LiRhSi2O6 [R3]
functional: DFT (PBEsol)
remark: doubtful
hole effective mass (harmonic mean over directions): 3.025 m0